Task: estimate the DFT (r2SCAN) result for Pd₁₃Sn₂ (P1̄).
Answer: heat of formation -0.3 eV atom⁻¹

Task: estimate the DFT (r2SCAN) result for TbAuGa₂ (Cmcm).
Answer: heat of formation -0.7 eV atom⁻¹

Task: estimate the DFT (r2SCAN) result for Sm₂Cr₂C₃ (C2/m) (remark: 4f moments left out).
Answer: total magnetic moment per atom 0.0 μB/atom

Task: estimate the DFT (r2SCAN) result for the (311) surface of Cu7Au5 (C2/m).
Answer: WF 5.0 eV

Task: estimate the DFT (r2SCAN) result for a neutral nitrogen vacancy (V_N) in InAlN₂ (Pna2₁).
Answer: change in total supercell magnetisation on introducing a vacancy 0.00 Bohr magnetons

Q: What does DFT (r2SCAN) give for Hf₅Ge₃ (P6₃/mcm) (anion: Ge)?
A: The reaction energy for hydrolysis to GeH₄ is -1.86 eV per H₂O.

Task: estimate the DFT (r2SCAN) result for Sc₂RhGa₈ (P4/mmm).
Answer: heat of formation -0.6 eV atom⁻¹

Q: What does r2SCAN+rVV10 give for the (100) surface of Ba4Bi2O (I4mm) (atoms: as cut)?
A: The semi-local DFT ionization potential (IP) is 3.34 eV and the χ (semilocal DFT) is 2.48 eV.

Task: estimate the r2SCAN+rVV10 result for Sr₂TeS (R3̄m).
Answer: atomic volume 32 Å3/atom

Task: estimate the DFT (r2SCAN) result for a zircon-type lanthanum vanadate(100) slab.
Answer: E_ads(H₂O) -0.74 eV

Q: What does DFT (r2SCAN) give for a Zr₂Be₂Pb(110) slab (P4/mbm)?
A: The WF is 4.2 eV.

Task: estimate the DFT (r2SCAN) result for Y₃SnN₂ (P6₃/mmc).
Answer: total magnetic moment per atom 0.0 μB/atom